Computed values

According to DFT-r2SCAN, tetragonal RePt8 (I4/mmm) has a formation energy of -0.05 eV per atom.
According to DFT-r2SCAN, orthorhombic Ru2Si (Pnma) has a spin polarisation of the current, negative for the minority spin of 0.00 %, a lowest plasma frequency of any direction of 2.94 eV, a highest plasma frequency of any direction of 4.45 eV, a resistivity times mean free path of 12.5 10⁻¹⁶ Ω m², a resistivity times mean free path, along the best axis of 9.1 10⁻¹⁶ Ω m² and a resistivity times mean free path, along the worst axis of 16.0 10⁻¹⁶ Ω m².
According to DFT-r2SCAN, Ta4GaC2 (Cmcm) has a density of 14.16 g/cm³, an energy above competing phases of 63 meV/atom, a cohesive energy of 7.69 eV/atom and a states at Fermi level of 0.37 per eV per atom.
At the DFT-r2SCAN level, LaCuZn4 (P-6m2) shows a magnetic moment of 0.00 μB per atom.
According to DFT-r2SCAN, Na3NbO4 (I-43m) has a magnetic moment of 0.00 μB per atom.
According to DD-RSH-CAM with spin-orbit coupling, tetragonal ordered Ag2Hg0.5Cd0.5GeS4 (P-4) has a calculated band gap of 2.16 eV.
According to r2SCAN+rVV10, Rb3P7 (P-3) has a mean surface energy of the equilibrium shape of 0.23 J/m², a share of the equilibrium shape on its main form of face of 34 %, a flatness of the equilibrium shape of 1.08, an elongation of the equilibrium shape of 1, a sphericity of the equilibrium shape of 0.95 and a formation energy of a 5 nm particle of -0.423 eV per atom.
At the DFT-r2SCAN level, the (110) facet of cubic CoIrZnAl (F-43m) (remark: on (110), O next to Al, H to Ir) shows a barrier to splitting adsorbed H2O in r2SCAN of 0.41 eV and a transition-state energy for splitting H2O in r2SCAN of -0.14 eV.
According to DFT-r2SCAN, tetragonal BaAg2SiS4 (I-42m) has a volume of 23.1 Å³ per atom.
According to DFT-r2SCAN, triclinic Al23VTe13S23 (P1) has a shear modulus of 21 GPa and a Young's modulus of 52 GPa.
At the DFT-HSE06 level, orthorhombic zinc silicon diphosphide (ZnSiP2) (Pna21) shows a formation energy of -0.39 eV per atom. In the lab, ZnSiP2 (I-42d) shows a formation enthalpy of -123.9 kJ/mol.
At the DFT-r2SCAN level, hexagonal Ca2ThF6 (P63/mmc) shows an electronic permittivity by r2SCAN of 4.18.
At the r2SCAN+rVV10 level, trigonal Cd2Zn (P-3m1) shows a formation energy of 0.09 eV per atom.
At the DFT-r2SCAN level, the (0001) surface of Sc5Hg4B8 (P-3m1) shows a work function of 4.43 eV.
At the DFT-HSE06 level, orthorhombic Cs2Mg2CdS4 (Ibam) shows a calculated band gap of 3.88 eV.
At the optB86b-vdW level, trigonal palladium(IV) oxide (PdO2) (P-3m1) shows a magnetic moment of 0.00 μB per atom.
According to DD-r2SCANH with spin-orbit coupling, orthorhombic Cs5AsS4F2 (Amm2) has an excess of the least direct gap over the band gap by DD-r2SCANH of 0.00 eV.
At the DFT-r2SCAN level, the (010) facet of mullite-type Bi2Al4O9 shows a surface energy of 0.86 J/m².
At the DFT-HSE06 level, Ta2Co2GaAs (I-42d) shows a calculated least direct gap of 1.37 eV.
According to r2SCAN+rVV10, triclinic LiGaSiTeSe3 (P1) has a volume of 25.4 Å³ per atom.
At the DFT-r2SCAN level, Ba2Sc2O5 (Cmmm) shows a shear modulus of 58 GPa and a Young's modulus of 148 GPa.
According to r2SCAN+rVV10, tetragonal ordered CdTe0.75S0.25 (I-42m) has a formation energy of -0.57 eV per atom.
At the r2SCAN+rVV10 level, tetragonal SrAgAuSnS4 (I-4) shows a formation energy of -0.78 eV per atom.
According to DFT-HSE06, triclinic Ti8Ge15OsO48 (P1) has a volume of 12.9 Å³ per atom.